First-principles data

We ran DFT-PBEsol on diffusion of interstitial Co in corundum (Al₂O₃) (path: the lowest for long-range travel along one line, charge +3) (remark: a change of spin could lower the barrier; not checked against measurements) and found that its migration energy barrier is 3.35 eV and its pressure derivative of the migration barrier, dE_m/dP is 5.6 Å³.